DFT results

- Cd4MnSeTe4 [No. 160]: PET-OMat-S (machine-learned potential) (remark: not the ground state) formation energy -0.42 eV per atom